Calculated properties

Q: What does SCAN give for Ir4Pd2InGa5 (I4/mmm) (remark: doubtful: it includes the strain energy of another functional's geometry)?
A: The energy of mixing from Ir2PdGa3 and Ir2PdIn3 in the P4/mmm structure is 35.39 meV/atom.